Computed values

HSE06 predicts that Cs2MnPdBr6 [Fm-3m] has a largest absolute integrated magnetization in any Mn atomic sphere of 4.41 Bohr magnetons and a largest absolute integrated magnetization in any Pd atomic sphere of 1.14 Bohr magnetons.
r2SCAN predicts that ScZrCo [Cmc21] has a ρ × λ (worst axis) of 25.3 ×10⁻¹⁶ Ω m².
r2SCAN predicts that Mg2PBr [R-3m] has a ΔEf of -1.1 eV per atom.
r2SCAN gives IrPtZn2 [P4/mmm, no. 123] a nearest-neighbour bond length d(Ir–Zn) of 2.59 Å and a nearest-neighbour bond length d(Pt–Zn) of 2.64 Å.
r2SCAN predicts that Sr3Pt2Cu4 [C2/m, no. 12] has a ħω_p (intraband, unscreened) of 3.95 eV, a lowest unscreened intraband plasma energy over electric-field directions of 3.25 eV, an energy of the lowest plasmon mode of 7.31 eV, a total solar absorptance of an opaque surface of 49 %, a light transmittance τv of a 10 nm layer of 37 % and a spectral extent of optical hyperbolicity of 0.00 eV.
r2SCAN gives YbGa5 [I4/mmm] a DOS at EF with SOC of 0.43 per eV per atom.
r2SCAN gives Mg3Ru2PtSn3 [P-62m, no. 189] an avg. Bader charge (Mg) of 1.59 e, an avg. Bader charge (Ru) of -1.20 e, an avg. Bader charge (Pt) of -2.24 e and an avg. Bader charge (Sn) of -0.05 e.
r2SCAN+U predicts that BiCrTeO6 [P-31c, no. 163] has a Cr quadrupolar coupling magnitude of 3.16 MHz, a highest nuclear quadrupole resonance frequency of chromium of 1.58 MHz, an electric field gradient (EFG) Vzz at tellurium nuclei of 3.82 ×10²¹ V/m², an EFG asymmetry parameter η at the Te site of 0.03, an electric field gradient (EFG) Vzz at oxygen nuclei of 9.89 ×10²¹ V/m² and an EFG asymmetry parameter η at the O site of 0.86.
r2SCAN+U predicts that AcCoSeO6 [P312, no. 149] has a nearest-neighbour bond length d(Se–O) of 1.81 Å, a nearest-neighbour bond length d(Co–O) of 1.90 Å and a nearest-neighbour bond length d(Ac–O) of 2.51 Å.
r2SCAN gives Ag2MnTi2S6 [P-31m, no. 162] a S quadrupolar coupling magnitude of 4.91 MHz and a highest nuclear quadrupole resonance frequency of sulfur of 2.60 MHz.
r2SCAN+rVV10 predicts that C11H18CdO10 [P-1] has a nearest-neighbour bond length d(H–O) of 0.97 Å, a nearest-neighbour bond length d(H–C) of 1.08 Å, a nearest-neighbour bond length d(C–O) of 1.25 Å, a C–C nearest-neighbor distance of 1.39 Å and a nearest-neighbour bond length d(Cd–O) of 2.25 Å.
r2SCAN+rVV10 shifted to the HSE06 gap predicts that Cs2USe2Br2 [I4/mmm] has a calculated absorption onset energy minus bandgap of 0.12 eV, a direct absorption onset at α = 10 μm⁻¹ of 3.69 eV, a direct optical absorption coefficient α at λ = 589 nm of 1.7 per μm and an ideal solar conversion efficiency of a 0.5 micron thick PV cell without phonon-assisted absorption of 19.5 %.
r2SCAN+rVV10 shifted to the HSE06 gap predicts that Rb3MgCd2Br9 [P-3m1, no. 164] has a calculated absorption onset energy minus bandgap of 0.46 eV, a direct absorption onset at α = 10 μm⁻¹ of 5.39 eV, a direct optical absorption coefficient α at λ = 589 nm of 0.00 per μm and an ideal solar conversion efficiency of a 0.5 micron thick PV cell without phonon-assisted absorption of 3.5 %.
r2SCAN gives Sc3Cu3Ga8 [Immm] an avg. Bader charge (Sc) of 1.50 e, an avg. Bader charge (Cu) of -0.34 e and an avg. Bader charge (Ga) of -0.44 e.
r2SCAN predicts that Tl2U2O7 [C2/m] has an energy above the hull (EAH) of 33 meV per atom, an E_coh per atom of 5.82 eV per atom, a mass density of 8.27 g/cm^3 and a SOC-corrected formation energy of -2.634 eV per atom.
r2SCAN+U predicts that Fe3V2P6O24Te [P1, no. 1] has a mean Bader basin volume V_Bader of Fe of 7.6 Å3, a mean Bader basin volume V_Bader of V of 10.2 Å3, a mean Bader basin volume V_Bader of P of 2.8 Å3, a mean Bader basin volume V_Bader of O of 14.9 Å3 and a mean Bader basin volume V_Bader of Te of 14.6 Å3.
r2SCAN gives Y4Ga3Si [Pmm2, no. 25] a N(EF) of 0.49 per eV per atom.
r2SCAN predicts that LaCo4Ga [P-6m2, no. 187] has a N(EF) of 0.90 per eV per atom.
r2SCAN+rVV10 shifted to the HSE06 gap gives C14H12Br2S3 [P21212, no. 18] a direct absorption onset at α = 1 μm⁻¹ of 4.52 eV, a calculated absorption onset energy minus bandgap of 0.01 eV, a direct absorption onset at α = 10 μm⁻¹ of 4.77 eV, a direct optical absorption coefficient α at λ = 589 nm of 0.00 per μm and an ideal solar conversion efficiency of a 0.5 micron thick PV cell without phonon-assisted absorption of 0.0 %.
r2SCAN+rVV10 gives LiHCl2 [Cm, no. 8] an electron effective mass m* of 0.49 m_e.
r2SCAN+rVV10 predicts that Tl3I2Cl [C2/c, no. 15] has a Cl quadrupolar coupling magnitude of 2.96 MHz and a highest nuclear quadrupole resonance frequency of chlorine of 1.51 MHz.
r2SCAN+rVV10 predicts that NiTeSe [Cm] has a V/N of 21 Å3/atom.
r2SCAN+rVV10 predicts that C14H13IN2PdS [P-1, no. 2] has an I quadrupolar coupling magnitude of 748 MHz and a highest nuclear quadrupole resonance frequency of iodine of 220 MHz.
r2SCAN predicts that ScAg2Sn [Pmmn, no. 59] has a spectral extent of optical hyperbolicity of 0.00 eV and an average interband ε₂ between 800 and 2500 nm of 34.